Calculated properties

1. (110)-oriented PuRu surface [No. 221], film thickness 7.0 Å: PBEsol+SOC (remark: doubtful) density of states within about 0.2 eV of the Fermi energy 2.720 states/eV per atom, maximum spin magnetic moment on a single atom 4.668 Bohr magnetons, maximum on-site orbital magnetic moment (absolute value) 2.328 Bohr magnetons
2. (100)-oriented FePt2Ni surface [No. 119], film thickness 3.7 Å: r2SCAN+rVV10 density of states within about 0.2 eV of the Fermi energy 0.875 states/eV per atom, maximum spin magnetic moment on a single atom 3.457 Bohr magnetons
3. MoSi2-type Ti2Pd: mBEEF density of states within about 0.2 eV of the Fermi energy 0.590 states/eV per atom, mean Fermi velocity ⟨v_F⟩ 4.512 10⁵ m/s
4. Ir3Si2 [No. 164]: r2SCAN+SOC density of states within about 0.2 eV of the Fermi energy 0.191 states/eV per atom
5. Rh2AsSb [P21/c], (001) surface, 5.8 Å film: hybrid DFT (HSE06) density of states within about 0.2 eV of the Fermi energy 0.561 states/eV per atom
6. MAX-phase Hf2AlC: HSE12 density of states within about 0.2 eV of the Fermi energy 0.222 states/eV per atom
7. (010)-oriented La3Au4Sn2 surface [No. 12], film thickness 7.0 Å: r2SCAN+SOC density of states within about 0.2 eV of the Fermi energy 0.487 states/eV per atom
8. (110)-oriented MgPtIn surface [No. 107], film thickness 14.7 Å: optB88-vdW density of states within about 0.2 eV of the Fermi energy 0.355 states/eV per atom
9. HfZr2 [P6/mmm]: rMS-RPBEl density of states within about 0.2 eV of the Fermi energy 0.756 states/eV per atom, mean Fermi velocity ⟨v_F⟩ 3.672 10⁵ m/s
10. (11-20)-oriented Sc4Ru2PdGa surface [No. 166], film thickness 4.5 Å: hybrid DFT (HSE06) density of states within about 0.2 eV of the Fermi energy 0.577 states/eV per atom
11. Zr2TiSi2 [P4/mbm], (100) surface, 10.2 Å film: DFT (PBEsol) density of states within about 0.2 eV of the Fermi energy 1.108 states/eV per atom
12. In2Sb2Se3Te3 [No. 12], isolated sheet, 1 monolayer: HSE06+D3(BJ) density of states within about 0.2 eV of the Fermi energy 0.314 states/eV per atom